Q: What does r²SCAN with semicore states give for an In atom (bonded to 6 O at 2.12 to 2.50 Å) (the higher in coupling of 2 such) in amorphous In-Ga-Zn oxide (In:Ga:Zn = 10:1:1) (defect-free, quenched sample 6) (remark: such values missed their lab check, which had only other elements; a learned potential made the glass)?
A: The C_Q (e²qQ/h) of ¹¹⁵In is 165 MHz.

Task: estimate the LAK on r²SCAN geometries result for an In atom (bonded to 4 O at 2.02 to 2.08 Å) in amorphous oxide with a metal composition of In:Ga:Zn = 2:3:1 (sample 7, generated by quenching, no defect introduced) (remark: such values missed their lab check, which had only other elements; a learned potential made the glass; the sign means little, as η is near 1).
Answer: C_Q (e²qQ/h) of ¹¹⁵In -113 MHz

Q: What does LAK on r²SCAN geometries give for an In atom (bonded to 4 O; 3.29 Å from the defect) at an O vacancy holding one H (charge +1; as H on metal; the missing O was bonded to 1 In, 2 Ga and 1 Zn; nearest metals Ga at 1.9 Å, In at 2.4 Å, Zn at 2.5 Å, Ga at 2.6 Å and Ga at 3.5 Å) in amorphous In-Ga-Zn oxide (In:Ga:Zn = 3:2:1) (remark: such values missed their lab check, which had only other elements; a learned potential made the glass)?
A: The C_Q (e²qQ/h) of ¹¹⁵In is 283 MHz.

Q: What does r²SCAN with semicore states give for an In atom (bonded to 6 O at 2.13 to 2.33 Å) in amorphous In-Ga-O with In:Ga = 2:1 (sample 3, generated by quenching, no defect introduced) (remark: such values missed their lab check, which had only other elements; a learned potential made the glass)?
A: The C_Q (e²qQ/h) of ¹¹⁵In is 158 MHz.

Q: What does LAK on r²SCAN geometries give for an In atom (bonded to 6 O; 3.85 Å from the defect) at interstitial H (charge +1; as a hydroxyl; nearest metals In at 2.4 Å, In at 2.4 Å, In at 2.8 Å, In at 2.9 Å and In at 2.9 Å) in amorphous In-Ga-O with In:Ga = 3:1 (remark: such values missed their lab check, which had only other elements; a learned potential made the glass)?
A: The C_Q (e²qQ/h) of ¹¹⁵In is -125 MHz.

Q: What does LAK on r²SCAN geometries give for an In atom (bonded to 6 O; 3.75 Å from the defect) at an O vacancy holding two H (charge +2; as one H on metal and a hydroxyl; the missing O was bonded to 4 In; nearest metals In at 2.1 Å, In at 2.1 Å, In at 2.4 Å, In at 2.6 Å and In at 3.5 Å) in amorphous In2O3 (remark: such values missed their lab check, which had only other elements; a learned potential made the glass)?
A: The C_Q (e²qQ/h) of ¹¹⁵In is -307 MHz.

Task: estimate the HSE06 on r²SCAN geometries result for an In atom (bonded to 5 O; 2.83 Å from the defect) at interstitial H (charge +1; as a hydroxyl; nearest metals Zn at 2.3 Å, In at 2.5 Å, In at 2.5 Å, In at 2.7 Å and In at 2.8 Å) in amorphous In-Zn-O with In:Zn = 1:3 (remark: such values missed their lab check, which had only other elements; a learned potential made the glass).
Answer: C_Q (e²qQ/h) of ¹¹⁵In 72 MHz

Q: What does r2SCAN give for an In atom (bonded to 5 O; to 6 O without the defect; 3.75 Å from the defect) at interstitial H (charge -1; as a hydroxyl; nearest metals In at 2.7 Å, In at 2.7 Å, In at 2.9 Å, In at 3.3 Å and In at 3.3 Å) in amorphous In-Zn oxide (In:Zn = 5:1) (remark: such values missed their lab check, which had only other elements; a learned potential made the glass; metals trap two of the electrons, and in HSE06 such forms are almost never as stable as charge +1; includes a lasting rearrangement of the glass; the sign means little, as η is near 1)?
A: The C_Q (e²qQ/h) of ¹¹⁵In is -291 MHz and the EFG asymmetry parameter η is 0.90.

Q: What does r2SCAN give for an In atom (bonded to 5 O; 3.44 Å from the defect) at an O vacancy (charge +2; the missing O was bonded to 1 In and 2 Ga; nearest metals Ga at 2.4 Å, In at 2.5 Å, Ga at 2.5 Å, Zn at 2.9 Å and Zn at 3.3 Å) in amorphous oxide with a metal composition of In:Ga:Zn = 1:3:2 (remark: such values missed their lab check, which had only other elements; a learned potential made the glass)?
A: The C_Q (e²qQ/h) of ¹¹⁵In is -191 MHz and the EFG asymmetry parameter η is 0.11.

Task: estimate the r2SCAN result for an In atom (bonded to 6 O; 3.93 Å from the defect) at an O vacancy (charge 0; the missing O was bonded to 3 Ga; nearest metals Ga at 1.5 Å, In at 2.2 Å, Ga at 2.8 Å, Ga at 2.9 Å and Ga at 3.4 Å) in amorphous In-Ga-O with In:Ga = 1:2 (remark: such values missed their lab check, which had only other elements; a learned potential made the glass; the sign means little, as η is near 1).
Answer: C_Q (e²qQ/h) of ¹¹⁵In -141 MHz and EFG asymmetry parameter η 0.91

Q: What does HSE06 on r²SCAN geometries give for an In atom (bonded to 5 O; 2.91 Å from the defect) at an O vacancy holding one H (charge +1; as H on metal; the missing O was bonded to 2 In and 2 Ga; nearest metals Ga at 2.1 Å, In at 2.2 Å, Ga at 2.4 Å, In at 2.9 Å and In at 3.4 Å) in amorphous In-Ga-O with In:Ga = 1:1 (remark: such values missed their lab check, which had only other elements; a learned potential made the glass; the structure isn't a minimum in HSE06; the sign means little, as η is near 1)?
A: The C_Q (e²qQ/h) of ¹¹⁵In is -227 MHz.

Task: estimate the r2SCAN result for an In atom (bonded to 7 O; to 6 O without the defect; 3.09 Å from the defect) at interstitial H (charge -1; as a hydroxyl; nearest metals Zn at 2.6 Å, In at 2.9 Å, In at 2.9 Å, Ga at 3.0 Å and In at 3.1 Å) in amorphous oxide with a metal composition of In:Ga:Zn = 3:1:1 (remark: such values missed their lab check, which had only other elements; a learned potential made the glass; it may ionize in a larger cell; metals trap two of the electrons, and in HSE06 such forms are almost never as stable as charge +1).
Answer: C_Q (e²qQ/h) of ¹¹⁵In -214 MHz and EFG asymmetry parameter η 0.52

Task: estimate the HSE06 on r²SCAN geometries result for an In atom (bonded to 5 O; 2.74 Å from the defect) at an O vacancy (charge 0; the missing O was bonded to 3 In and 1 Zn; nearest metals Zn at 1.8 Å, In at 1.8 Å, In at 2.5 Å, In at 2.7 Å and Zn at 3.8 Å) in amorphous In-Zn-O with In:Zn = 2:1 (remark: such values missed their lab check, which had only other elements; a learned potential made the glass; the sign means little, as η is near 1).
Answer: C_Q (e²qQ/h) of ¹¹⁵In 305 MHz

Q: What does LAK on r²SCAN geometries give for an In atom (bonded to 5 O and 1 H; to 5 O without the defect; 1.94 Å from the defect) at an O vacancy holding one H (charge +1; as H on metal; the missing O was bonded to 2 In and 2 Zn; nearest metals Zn at 1.9 Å, In at 2.0 Å, Zn at 2.3 Å, In at 2.4 Å and Zn at 3.3 Å) in amorphous In-Zn-O with In:Zn = 1:2 (remark: such values missed their lab check, which had only other elements; a learned potential made the glass)?
A: The C_Q (e²qQ/h) of ¹¹⁵In is 236 MHz.

Task: estimate the r2SCAN result for an In atom (bonded to 6 O; 3.38 Å from the defect) at an O vacancy holding one H (charge +1; as H on metal; the missing O was bonded to 2 In and 2 Zn; nearest metals In at 1.8 Å, In at 2.1 Å, Zn at 2.4 Å, Zn at 2.7 Å and Zn at 2.9 Å) in amorphous oxide with a metal composition of In:Ga:Zn = 5:1:6 (remark: such values missed their lab check, which had only other elements; a learned potential made the glass; includes a lasting rearrangement of the glass; the sign means little, as η is near 1).
Answer: C_Q (e²qQ/h) of ¹¹⁵In -111 MHz and EFG asymmetry parameter η 0.90

Task: estimate the r2SCAN result for an In atom (bonded to 6 O; 2.67 Å from the defect) at interstitial H (charge +1; as a hydroxyl; nearest metals Ga at 2.5 Å, In at 2.7 Å, In at 3.0 Å, Zn at 3.0 Å and Ga at 3.1 Å) in amorphous oxide with a metal composition of In:Ga:Zn = 1:2:1 (remark: such values missed their lab check, which had only other elements; a learned potential made the glass).
Answer: C_Q (e²qQ/h) of ¹¹⁵In 93 MHz and EFG asymmetry parameter η 0.28

Task: estimate the HSE06 on r²SCAN geometries result for an In atom (bonded to 5 O; 3.61 Å from the defect) at an O vacancy holding one H (charge +1; as H on metal; the missing O was bonded to 2 Ga; nearest metals Ga at 1.8 Å, Ga at 2.4 Å, Zn at 2.7 Å, Ga at 2.9 Å and Zn at 3.0 Å) in amorphous In-Ga-Zn oxide (In:Ga:Zn = 1:4:1) (remark: such values missed their lab check, which had only other elements; a learned potential made the glass).
Answer: C_Q (e²qQ/h) of ¹¹⁵In 144 MHz

Task: estimate the LAK on r²SCAN geometries result for an In atom (bonded to 5 O; 3.66 Å from the defect) at an O vacancy holding two H (charge +2; as one H on metal and a hydroxyl; the missing O was bonded to 2 In and 2 Zn; nearest metals In at 1.9 Å, Zn at 2.1 Å, Zn at 2.2 Å, In at 2.6 Å and Zn at 3.7 Å) in amorphous oxide with a metal composition of In:Ga:Zn = 5:1:3 (remark: such values missed their lab check, which had only other elements; a learned potential made the glass).
Answer: C_Q (e²qQ/h) of ¹¹⁵In -143 MHz

Task: estimate the r2SCAN result for an In atom (bonded to 4 O; to 5 O without the defect; 2.59 Å from the defect) at interstitial H (charge -1; as a hydroxyl; nearest metals In at 2.6 Å, In at 2.7 Å, Ga at 2.7 Å, In at 2.8 Å and In at 3.0 Å) in amorphous In-Ga-Zn oxide (In:Ga:Zn = 2:1:2) (remark: such values missed their lab check, which had only other elements; a learned potential made the glass; it may ionize in a larger cell; metals trap two of the electrons, and in HSE06 such forms are almost never as stable as charge +1; includes a lasting rearrangement of the glass; the sign means little, as η is near 1).
Answer: C_Q (e²qQ/h) of ¹¹⁵In -160 MHz and EFG asymmetry parameter η 0.97

Task: estimate the LAK on r²SCAN geometries result for an In atom (bonded to 5 O; 2.96 Å from the defect) at an O vacancy with one H 3.7 Å away (charge +1; as H on metal; the missing O was bonded to 3 In and 2 Zn; the metals nearest to the vacant site are Zn at 2.2 Å, In at 2.2 Å, In at 2.3 Å, In at 2.5 Å and Zn at 2.5 Å) in amorphous oxide with a metal composition of In:Ga:Zn = 2:1:3 (remark: such values missed their lab check, which had only other elements; a learned potential made the glass).
Answer: C_Q (e²qQ/h) of ¹¹⁵In 146 MHz

Task: estimate the r2SCAN result for an In atom (bonded to 4 O; 3.73 Å from the defect) at interstitial H (charge -1; as H on metal; nearest metals In at 1.8 Å, In at 2.7 Å, Zn at 2.9 Å, In at 2.9 Å and Zn at 3.5 Å) in amorphous In-Zn-O with In:Zn = 1:1 (remark: such values missed their lab check, which had only other elements; a learned potential made the glass; the structure isn't a minimum in HSE06; usually not the lowest form at this charge).
Answer: C_Q (e²qQ/h) of ¹¹⁵In 310 MHz and EFG asymmetry parameter η 0.38